DFT (PBEsol) predicts that randomly placed Sc atoms on Al sites in Al3Sc (space group Pm-3m) (5.8 per 100 lattice sites, or 8% of the Al sites) has a smallest nearest-neighbour separation between scandium atoms of 2.89 Å, a smallest separation between any scandium atom and its nearest aluminum neighbour of 2.79 Å and a smallest nearest-neighbour separation between aluminum atoms of 2.81 Å.
DFT (PBEsol) gives randomly distributed Sc vacancies in Al2Sc (space group Fd-3m, No. 227) (defect-to-lattice-site ratio 5.9:100, corresponding to 18% of the scandium positions) a smallest nearest-neighbour separation between scandium atoms of 3.23 Å, a smallest separation between any scandium atom and its nearest aluminum neighbour of 3.02 Å and a smallest nearest-neighbour separation between aluminum atoms of 2.60 Å.
DFT (PBEsol) gives randomly distributed substitutional Al on Sc sites in ScAl (space group Pm-3m, No. 221) (defect-to-lattice-site ratio 6.1:100, corresponding to 12% of the scandium positions) (remark: many defects may have changed form on relaxing; a cell changed shape, which a film might not allow) a smallest nearest-neighbour separation between scandium atoms of 2.97 Å, a smallest separation between any scandium atom and its nearest aluminum neighbour of 2.74 Å and a smallest nearest-neighbour separation between aluminum atoms of 2.64 Å.